Calculated properties

- hexagonal InAlO3 (No. 194): r2SCAN for the defects, against the other code's G0W0 band edges p-type Fermi-level pinning energy relative to the G₀W₀ valence band maximum 1.36 eV, n-type pinning energy below the G0W0 conduction band minimum -0.54 eV
- WReCo2P2 (Pmn21): r²SCAN G-modulus 129 GPa, Young's modulus 337 GPa
- hexagonal Ti2CN (No. 194): r²SCAN cell volume per atom 10 Å³/atom
- tetragonal Mn2Fe3As4 (No. 84): r²SCAN mass density 6.79 g/cm3, cohesive energy per atom 3.74 eV atom⁻¹, DOS at E_F 0.332 per eV per atom